DFT results

With SevenNet-0 (machine-learned potential), we obtain for tetragonal AuBiO6Zr2 in P4/mmm (under 1.5 GPa) a volume of 14 Å³/atom. Calculations on trigonal Ge3Si5 in P3m1 (biaxially strained by -1% in the (0001) plane) with HSE06 hybrid DFT yield a calculated lowest direct band-gap energy E_dir of 1.448 eV. Calculations on trigonal HfMoN2 in P-3m1 with DFT (PBE) yield a volume of 11 Å³/atom. With PET-MAD-S 1.6+D3(BJ) (machine-learned potential), we obtain for cubic cesium tin triiodide in Pm-3m (constrained to the CsSnBr3 lattice) a Hill-averaged shear modulus GH of 14.59 GPa, a Young's modulus (Voigt–Reuss–Hill average) of 39.22 GPa, an elastic constant C11 of 92.88 GPa, an elastic constant C12 of 16.38 GPa, an elastic constant C44 of 6.63 GPa and an isotropic Poisson ratio (VRH) of 0.344. Calculations on MgO4Ti2 spinel in Fd-3m with DFT-LDA yield a density of electronic states g(E) within roughly 0.4 eV on either side of the Fermi level of 0.554 states/eV per atom. With DFT (PBE), we obtain for rhombohedral Pb3S2Se3Sn2 in R-3m (biaxially strained by +2% in the (10-10) plane) a cell parameter a of 4.259 Å, a lattice parameter c of 53.66 Å, a crystal density of 6.736 g/cm^3, an average nearest-neighbour interatomic distance of 3.014 Å, a min. Sn–1NN distance of 2.928 Å and a longest center-to-vertex distance in the Sn coordination polyhedron of 3.057 Å. With DFT (PBEsol), we obtain for orthorhombic CaGe2HfMg in Cmmm (remark: without LO-TO splitting) a highest Γ-point phonon frequency of 288 cm-1. With MEAM (force field), we obtain for wurtzite aluminum nitride in P6_3mc (ε_[0001] = -0.8%, uniaxial) a lowest zone-centre optic mode frequency (negative when imaginary) of 201.9 cm-1. Calculations on tetragonal N2VZr in P4/mmm with DFT (PBE) (remark: not the ground state) yield a crystal density of 6.548 g/cm^3, an average nearest-neighbour interatomic distance of 2.209 Å, a cell parameter a of 3.124 Å, a lattice parameter c of 4.422 Å and a mean bond length between the Zr site and its 6 nearest neighbours of 2.210 Å. Calculations on rhombohedral BiLi2NbO6 in R-3 (ε_[0001] = +0.75%, uniaxial) with DFT (PBEsol) yield an average transverse strain of -0.243 %. Calculations on monoclinic magnesium metatitanate in C2/m (biaxially strained by +2% in the (001) plane) with DFT (PBE) yield a cell parameter a of 12.85 Å, a b-axis length of 3.115 Å, a lattice parameter c of 6.040 Å, a crystal density of 3.431 g/cm^3, an average nearest-neighbour interatomic distance of 1.912 Å and a min. Mg–1NN distance of 1.957 Å. Measurements on unstrained MgTiO3 (R-3) find a density of 3.91 g/cm³ (298 K). With DFT (PBE), we obtain for alpha-cadmium sulphate (biaxially strained by +3% in the (001) plane) an E_strain of 7.899 meV atom⁻¹ and a mean biaxial stress (tension positive) of 3.123 GPa. Calculations on cubic platinum in Fm-3m with DFT-LDA yield a density of electronic states g(E) within roughly 0.2 eV on either side of the Fermi level of 1.752 states/eV per atom, an average Fermi velocity of 4.416 10⁵ m/s, a Hill-averaged shear modulus GH of 69.95 GPa, a Young's modulus (Voigt–Reuss–Hill average) of 195.2 GPa, an elastic constant C11 of 374.8 GPa and an elastic constant C12 of 279.1 GPa. When it is measured, the shear modulus is 62 GPa, the Young's modulus is 168 GPa (fcc), the C11 is 346.7 GPa (cubic, single crystal) and the C12 is 250.7 GPa (fcc, 298 K). Calculations on monoclinic GeN8Si5 in Pm (ε_[001] = -2.25%, uniaxial) with PET-MAD-S 1.6 (machine-learned potential) yield an E_strain of 4.906 meV atom⁻¹ and a uniaxial tensile stress (negative in compression) of -6.479 GPa. Calculations on orthorhombic indium(I) chloride in Cmcm (ε_[010] = -2.4%, uniaxial) with DFT (PBEsol) yield a longest center-to-vertex distance in the In coordination polyhedron of 3.312 Å and an average transverse strain of 0.700 %. Calculations on tetragonal F9Fe2K3Li in P4/mmm with PBE+U yield a total magnetic moment per atom of 0.0 μB per atom.